compound  space group  theory  computed energy gap [eV]
Sr$_2$CaPdAl$_3$Ge$_2$  Amm2  HSE06  0.00